Simulation summary

zinc-blende GaAs in F-43m, Ag on Ga's site, charge -1, spin 1/2, about C1 symmetry, nucleus: As with 3 Ga at 2.40 to 2.44 Å and 1 Ag at 2.51 Å, 4.06 Å from the atom with the most spin | DD-PBE0 on HSE06 geometries (remark: sensitive to the k-mesh) | ⁷⁵As nuclear quadrupole coupling constant -65.1 MHz | N↑ − N↓ in the atom's Voronoi cell 0.086 electrons